According to scalar-relativistic r2SCAN, the Si–Ti pair (neutral atoms, isolated) (lowest-lying electronic state obtained) has a highest occupied one-electron energy level at an internuclear separation of 1.6 Å of -4.03 eV, a highest occupied one-electron energy level at an internuclear separation of 1.8 Å of -4.17 eV and a highest occupied one-electron energy level at an internuclear separation of 2 Å of -4.13 eV.
According to scalar-relativistic r2SCAN, an isolated pair of neutral He and I atoms (lowest electronic state found) has a highest occupied one-electron energy level at an internuclear separation of 0.1 Å of -2.24 eV, a highest occupied one-electron energy level at an internuclear separation of 0.125 Å of -2.25 eV, a highest occupied one-electron energy level at an internuclear separation of 0.15 Å of -2.24 eV, a highest occupied one-electron energy level at an internuclear separation of 0.2 Å of -2.00 eV, a highest occupied one-electron energy level at an internuclear separation of 0.25 Å of -2.27 eV and a highest occupied one-electron energy level at an internuclear separation of 0.3 Å of -2.32 eV.
At the scalar-relativistic r2SCAN level, an isolated pair of neutral Ni and Os atoms (lowest electronic state found) shows a highest occupied one-electron energy level at an internuclear separation of 0.35 Å of -5.51 eV, a highest occupied one-electron energy level at an internuclear separation of 0.4 Å of -5.61 eV, a highest occupied one-electron energy level at an internuclear separation of 0.45 Å of -5.26 eV, a highest occupied one-electron energy level at an internuclear separation of 0.5 Å of -4.89 eV, a highest occupied one-electron energy level at an internuclear separation of 0.6 Å of -4.76 eV and a highest occupied one-electron energy level at an internuclear separation of 0.7 Å of -5.09 eV.
According to scalar-relativistic r2SCAN, the Co–Te pair (neutral atoms, isolated) (lowest-lying electronic state obtained) has a highest occupied one-electron energy level at an internuclear separation of 0.3 Å of -2.76 eV, a highest occupied one-electron energy level at an internuclear separation of 0.35 Å of -3.15 eV, a highest occupied one-electron energy level at an internuclear separation of 0.4 Å of -5.26 eV, a highest occupied one-electron energy level at an internuclear separation of 0.45 Å of -7.16 eV, a highest occupied one-electron energy level at an internuclear separation of 0.5 Å of -6.01 eV and a highest occupied one-electron energy level at an internuclear separation of 0.6 Å of -5.58 eV.
According to scalar-relativistic r2SCAN, an isolated pair of neutral Na and As atoms (lowest electronic state found) has a highest occupied one-electron energy level at an internuclear separation of 1.8 Å of -3.86 eV, a highest occupied one-electron energy level at an internuclear separation of 2 Å of -3.60 eV, a highest occupied one-electron energy level at an internuclear separation of 2.2 Å of -3.86 eV and a highest occupied one-electron energy level at an internuclear separation of 2.4 Å of -3.87 eV.
According to scalar-relativistic r2SCAN, an isolated pair of neutral Ti and W atoms (lowest electronic state found) has a highest occupied one-electron energy level at an internuclear separation of 0.7 Å of -4.52 eV, a highest occupied one-electron energy level at an internuclear separation of 0.8 Å of -5.33 eV, a highest occupied one-electron energy level at an internuclear separation of 0.9 Å of -5.67 eV, a highest occupied one-electron energy level at an internuclear separation of 1 Å of -5.23 eV, a highest occupied one-electron energy level at an internuclear separation of 1.1 Å of -4.96 eV and a highest occupied one-electron energy level at an internuclear separation of 1.2 Å of -3.92 eV.
According to scalar-relativistic r2SCAN, an isolated pair of neutral Ge and Pd atoms (lowest electronic state found) has a highest occupied one-electron energy level at an internuclear separation of 0.7 Å of -4.88 eV, a highest occupied one-electron energy level at an internuclear separation of 0.8 Å of -5.32 eV, a highest occupied one-electron energy level at an internuclear separation of 0.9 Å of -5.26 eV, a highest occupied one-electron energy level at an internuclear separation of 1 Å of -4.92 eV, a highest occupied one-electron energy level at an internuclear separation of 1.1 Å of -4.34 eV and a highest occupied one-electron energy level at an internuclear separation of 1.2 Å of -4.13 eV.
At the scalar-relativistic r2SCAN level, the Se–Br pair (neutral atoms, isolated) (lowest-lying electronic state obtained) shows a highest occupied one-electron energy level at an internuclear separation of 0.7 Å of -2.71 eV, a highest occupied one-electron energy level at an internuclear separation of 0.8 Å of -2.78 eV, a highest occupied one-electron energy level at an internuclear separation of 0.9 Å of -2.89 eV, a highest occupied one-electron energy level at an internuclear separation of 1 Å of -3.02 eV, a highest occupied one-electron energy level at an internuclear separation of 1.1 Å of -3.16 eV and a highest occupied one-electron energy level at an internuclear separation of 1.2 Å of -3.33 eV.
At the scalar-relativistic r2SCAN level, the Rb–Ir pair (neutral atoms, isolated) (lowest-lying electronic state obtained) shows a highest occupied one-electron energy level at an internuclear separation of 0.35 Å of -3.38 eV, a highest occupied one-electron energy level at an internuclear separation of 0.4 Å of -4.00 eV, a highest occupied one-electron energy level at an internuclear separation of 0.45 Å of -3.84 eV, a highest occupied one-electron energy level at an internuclear separation of 0.5 Å of -3.93 eV, a highest occupied one-electron energy level at an internuclear separation of 0.6 Å of -3.43 eV and a highest occupied one-electron energy level at an internuclear separation of 0.7 Å of -3.47 eV.
At the scalar-relativistic r2SCAN level, the Kr–Tc pair (neutral atoms, isolated) (lowest-lying electronic state obtained) shows a highest occupied one-electron energy level at an internuclear separation of 0.3 Å of -4.71 eV, a highest occupied one-electron energy level at an internuclear separation of 0.35 Å of -1.00 eV, a highest occupied one-electron energy level at an internuclear separation of 0.4 Å of -2.32 eV, a highest occupied one-electron energy level at an internuclear separation of 0.45 Å of -5.22 eV, a highest occupied one-electron energy level at an internuclear separation of 0.5 Å of -5.45 eV and a highest occupied one-electron energy level at an internuclear separation of 0.6 Å of -4.83 eV.
According to scalar-relativistic r2SCAN, the Y–Xe pair (neutral atoms, isolated) (lowest-lying electronic state obtained) has a highest occupied one-electron energy level at an internuclear separation of 3.75 Å of -3.09 eV.
According to scalar-relativistic r2SCAN, the Mn–Xe pair (neutral atoms, isolated) (lowest-lying electronic state obtained) has a highest occupied one-electron energy level at an internuclear separation of 0.3 Å of -3.57 eV, a highest occupied one-electron energy level at an internuclear separation of 0.35 Å of -5.14 eV, a highest occupied one-electron energy level at an internuclear separation of 0.4 Å of -5.90 eV, a highest occupied one-electron energy level at an internuclear separation of 0.45 Å of -6.40 eV, a highest occupied one-electron energy level at an internuclear separation of 0.5 Å of -5.22 eV and a highest occupied one-electron energy level at an internuclear separation of 0.6 Å of -5.12 eV.
According to scalar-relativistic r2SCAN, an isolated pair of neutral Hg and Bi atoms (lowest electronic state found) has a highest occupied one-electron energy level at an internuclear separation of 0.45 Å of -2.30 eV, a highest occupied one-electron energy level at an internuclear separation of 0.5 Å of -1.92 eV, a highest occupied one-electron energy level at an internuclear separation of 0.6 Å of -3.13 eV, a highest occupied one-electron energy level at an internuclear separation of 0.7 Å of -2.92 eV, a highest occupied one-electron energy level at an internuclear separation of 0.8 Å of -1.92 eV and a highest occupied one-electron energy level at an internuclear separation of 0.9 Å of -1.92 eV.
At the scalar-relativistic r2SCAN level, the As–Se pair (neutral atoms, isolated) (lowest-lying electronic state obtained) shows a highest occupied one-electron energy level at an internuclear separation of 1.2 Å of -2.58 eV, a highest occupied one-electron energy level at an internuclear separation of 1.3 Å of -2.75 eV, a highest occupied one-electron energy level at an internuclear separation of 1.4 Å of -2.96 eV, a highest occupied one-electron energy level at an internuclear separation of 1.5 Å of -3.19 eV, a highest occupied one-electron energy level at an internuclear separation of 1.6 Å of -3.45 eV and a highest occupied one-electron energy level at an internuclear separation of 1.8 Å of -3.97 eV.
At the scalar-relativistic r2SCAN level, the I–Hg pair (neutral atoms, isolated) (lowest-lying electronic state obtained) shows a highest occupied one-electron energy level at an internuclear separation of 1.5 Å of -3.97 eV, a highest occupied one-electron energy level at an internuclear separation of 1.6 Å of -4.21 eV, a highest occupied one-electron energy level at an internuclear separation of 1.8 Å of -4.62 eV, a highest occupied one-electron energy level at an internuclear separation of 2 Å of -5.01 eV, a highest occupied one-electron energy level at an internuclear separation of 2.2 Å of -5.40 eV and a highest occupied one-electron energy level at an internuclear separation of 2.4 Å of -5.76 eV.
At the scalar-relativistic r2SCAN level, the Sc–Pd pair (neutral atoms, isolated) (lowest-lying electronic state obtained) shows a highest occupied one-electron energy level at an internuclear separation of 0.25 Å of -3.99 eV, a highest occupied one-electron energy level at an internuclear separation of 0.3 Å of -6.66 eV, a highest occupied one-electron energy level at an internuclear separation of 0.35 Å of -6.15 eV, a highest occupied one-electron energy level at an internuclear separation of 0.4 Å of -5.09 eV, a highest occupied one-electron energy level at an internuclear separation of 0.45 Å of -2.05 eV and a highest occupied one-electron energy level at an internuclear separation of 0.5 Å of -2.55 eV.
According to scalar-relativistic r2SCAN, an isolated pair of neutral In and Ta atoms (lowest electronic state found) has a highest occupied one-electron energy level at an internuclear separation of 2.6 Å of -4.28 eV.
At the scalar-relativistic r2SCAN level, the Ar–I pair (neutral atoms, isolated) (lowest-lying electronic state obtained) shows a highest occupied one-electron energy level at an internuclear separation of 2 Å of -3.94 eV, a highest occupied one-electron energy level at an internuclear separation of 2.2 Å of -5.15 eV, a highest occupied one-electron energy level at an internuclear separation of 2.4 Å of -6.15 eV, a highest occupied one-electron energy level at an internuclear separation of 2.6 Å of -6.63 eV, a highest occupied one-electron energy level at an internuclear separation of 2.8 Å of -6.73 eV and a highest occupied one-electron energy level at an internuclear separation of 3 Å of -6.81 eV.
At the scalar-relativistic r2SCAN level, the Ru–Bi pair (neutral atoms, isolated) (lowest-lying electronic state obtained) shows a highest occupied one-electron energy level at an internuclear separation of 0.4 Å of -4.84 eV, a highest occupied one-electron energy level at an internuclear separation of 0.45 Å of -4.55 eV, a highest occupied one-electron energy level at an internuclear separation of 0.5 Å of -3.91 eV, a highest occupied one-electron energy level at an internuclear separation of 0.6 Å of -4.15 eV, a highest occupied one-electron energy level at an internuclear separation of 0.7 Å of -2.32 eV and a highest occupied one-electron energy level at an internuclear separation of 0.8 Å of -3.04 eV.
At the scalar-relativistic r2SCAN level, the Al–La pair (neutral atoms, isolated) (lowest-lying electronic state obtained) shows a highest occupied one-electron energy level at an internuclear separation of 0.6 Å of -3.62 eV, a highest occupied one-electron energy level at an internuclear separation of 0.7 Å of -4.30 eV, a highest occupied one-electron energy level at an internuclear separation of 0.8 Å of -3.91 eV, a highest occupied one-electron energy level at an internuclear separation of 0.9 Å of -3.73 eV, a highest occupied one-electron energy level at an internuclear separation of 1 Å of -3.86 eV and a highest occupied one-electron energy level at an internuclear separation of 1.1 Å of -4.06 eV.
According to scalar-relativistic r2SCAN, the Rb–Te pair (neutral atoms, isolated) (lowest-lying electronic state obtained) has a highest occupied one-electron energy level at an internuclear separation of 2.2 Å of -3.91 eV, a highest occupied one-electron energy level at an internuclear separation of 2.4 Å of -4.35 eV and a highest occupied one-electron energy level at an internuclear separation of 2.6 Å of -4.13 eV.
At the scalar-relativistic r2SCAN level, the Ar–Cu pair (neutral atoms, isolated) (lowest-lying electronic state obtained) shows a highest occupied one-electron energy level at an internuclear separation of 0.2 Å of -4.60 eV, a highest occupied one-electron energy level at an internuclear separation of 0.25 Å of -2.55 eV, a highest occupied one-electron energy level at an internuclear separation of 0.3 Å of -3.62 eV, a highest occupied one-electron energy level at an internuclear separation of 0.35 Å of -3.26 eV, a highest occupied one-electron energy level at an internuclear separation of 0.4 Å of -3.25 eV and a highest occupied one-electron energy level at an internuclear separation of 0.45 Å of -3.90 eV.
According to scalar-relativistic r2SCAN, the O–F pair (neutral atoms, isolated) (lowest-lying electronic state obtained) has a highest occupied one-electron energy level at an internuclear separation of 0.8 Å of -1.84 eV, a highest occupied one-electron energy level at an internuclear separation of 0.9 Å of -3.23 eV, a highest occupied one-electron energy level at an internuclear separation of 1 Å of -4.54 eV, a highest occupied one-electron energy level at an internuclear separation of 1.1 Å of -5.64 eV and a highest occupied one-electron energy level at an internuclear separation of 1.2 Å of -6.53 eV.
At the scalar-relativistic r2SCAN level, the Pd–Ba pair (neutral atoms, isolated) (lowest-lying electronic state obtained) shows a highest occupied one-electron energy level at an internuclear separation of 0.35 Å of -5.34 eV, a highest occupied one-electron energy level at an internuclear separation of 0.4 Å of -5.03 eV, a highest occupied one-electron energy level at an internuclear separation of 0.45 Å of -4.22 eV, a highest occupied one-electron energy level at an internuclear separation of 0.5 Å of -4.05 eV, a highest occupied one-electron energy level at an internuclear separation of 0.6 Å of -4.91 eV and a highest occupied one-electron energy level at an internuclear separation of 0.7 Å of -3.34 eV.